Computed values

Formula	Symmetry	Case	Theory	Remark	Result
AgAl5GaSr	P4mm	-	DFT-PBEsol	-	density of states within about 0.4 eV of the Fermi level 0.265 states/eV per atom; shear modulus (Hill average) 32.50 GPa; Young's modulus (Hill average) 84.12 GPa; highest zone-centre vibration of the computed cell 353.4 cm⁻¹; energy of mixing from SrAgAl6 and SrAgGa6 in the P4/mmm structure -41.68 meV/atom; Poisson's ratio (Hill average) 0.294
AgMnZn	P4/nmm	neutral V(Zn) defect, 24-atom supercell	DFT-r2SCAN	-	density of states within about 0.4 eV of the Fermi level 0.371 states/eV per atom; spin polarisation near the Fermi level -13.44 %; net spin moment of the cell 27.55 μB; largest spin moment on one atom 3.562 μB
CaP2SrZn	Cmc2_1	-	rev-vdW-DF2	doubtful: it includes the strain energy of another functional's geometry	formation energy -1.1 eV/atom
ordered Hf0.4Zr0.6N	I4/mmm	neutral V(Hf) defect, 50-atom supercell	DFT-PBEsol	-	density of states within about 0.4 eV of the Fermi level 0.264 states/eV per atom
Ni2Al3	I4/mmm	-	MS2	-	density of states within about 0.4 eV of the Fermi level 0.267 states/eV per atom
Ta2Mo3	R-3m	-	r2SCAN+SOC	-	calculated band gap 0.0 eV
AuBiRb2	Cmcm	Mg(Au) defect, dopant: Mg, 25%	DFT-r2SCAN	-	lattice constant a 11.23 Å; lattice constant b 8.585 Å; lattice constant c 6.612 Å; mean distance from the doped site to its 2 nearest neighbours 2.815 Å; change in volume per atom 0.208 %
LaMg2Sn2Zn2	-	(11-20)-oriented slab, around 9 Å in thickness, indices relative to the ordered structure's axes	DFT-PBEsol	-	lattice constant a 8.119 Å; lattice constant b 8.633 Å; mean distance to the nearest neighbour 2.820 Å; height between the outermost atoms 7.595 Å
BCaIr(100) surface	C2/m	10.4 Å thick	DFT-r2SCAN	-	mean distance to the nearest neighbour 2.293 Å; distance between the film's outermost nuclei 9.029 Å; shortest distance between two atoms 1.951 Å
CrPd3	Pm-3m	-	DFT-PBEsol	-	lattice constant a 3.834 Å; density 10.94 g/cm³; mean distance to the nearest neighbour 2.711 Å; mean distance from Pd to its 12 nearest neighbours 2.711 Å
CrMoAs2	Pmc21	(110) surface, 14.5 Å film	SCAN+rVV10	doubtful	calculated band gap 0.0 eV
WC-type hafnium monosulfide(11-20) surface	-	8.4 Å thick	WC	doubtful: it includes the strain energy of another functional's geometry	surface energy 2.1 J/m2
AlSbTeZn(11-20) surface	R3m	8.7 Å thick	WC	doubtful: it includes the strain energy of another functional's geometry	surface energy 0.5 J/m2
Cu2F8Mg	I422	Au(Cu) defect, 1/8 substitution	r2SCANh	-	calculated widest gap near the Fermi level 2.004 eV; calculated gap between filled and empty levels 2.004 eV
La4P3F	Cmmm	Se substituting for P (site 2 of 2), 1 in 12	DFT-r2SCAN	doubtful: the cells may differ in a second way, such as a distortion that only some of them made, so their differences needn't come from the stated change	substitution energy -0.9 eV
Mn2Ga2Sn	P-3m1	-	PBEsol+DMFT	-	largest lasting moment of a d shell in the paramagnet 2.770 μB; largest instantaneous moment of a d shell 3.115 μB